With r2SCAN meta-GGA, we obtain for Li₆TlIrO₆ in R3̄m a total magnetic moment per atom of 0.0 Bohr magnetons per atom.
With r2SCAN meta-GGA, we obtain for YPt₂Al in P6₃/mmc a cell volume per atom of 19 A^3/atom.
Calculations on Hf₂ON₂ in P2/c with r2SCAN meta-GGA yield a Hf 5d PDOS per atom integrated over occupied states of 1.9, an occupied Hf 5d band centre relative to the VBM of -3.47 eV, an O 2p PDOS per atom integrated over occupied states of 5.0, an occupied O 2p band centre relative to the VBM of -4.42 eV, a N 2p PDOS per atom integrated over occupied states of 4.2 and an occupied N 2p band centre relative to the VBM of -2.19 eV.
With r2SCAN+rVV10, we obtain for BaCaPdAl in R3m an absorption cross section per particle volume (C_abs/V) for a small sphere immersed in water, 400 to 700 nm of 52 μm²/μm³ and an absorption cross section per particle volume (C_abs/V) for a small sphere immersed in water, 700 to 1350 nm of 6.0 μm²/μm³.
Calculations on ZrTi2Cu2Zn2 in C2/m with r2SCAN meta-GGA yield a Zr 4d PDOS per atom integrated over occupied states of 3.6, an occupied Zr 4d band center relative to the Fermi level of -1.79 eV, a Ti 3d PDOS per atom integrated over occupied states of 3.1, an occupied Ti 3d band center relative to the Fermi level of -1.54 eV, a Cu 3d PDOS per atom integrated over occupied states of 9.7 and an occupied Cu 3d band center relative to the Fermi level of -3.57 eV.
With r2SCAN meta-GGA, we obtain for Sr₂PdRhO₆ in C2/m a Néel temperature of 50 K, a mean-field ordering temperature of 66 K, a paramagnetic Curie temperature θp of -73 K, a spin-wave bandwidth of 36 meV, a spin-wave velocity vsw (maximum) of 27 km s⁻¹ and a min. magnon speed of 15 km s⁻¹.
With HSE06 hybrid DFT, we obtain for RbFeScF₆ in C2 a magnitude of the largest Fe magnetic moment within atomic spheres of 3.50 Bohr magnetons.
With r2SCAN meta-GGA, we obtain for LaCu₃Ru₄O₁₂ in Im3̄ an average copper spin moment with its induced spin polarisation included of 0.54 Bohr magnetons and an average ruthenium spin moment with its induced spin polarisation included of 1.4 Bohr magnetons.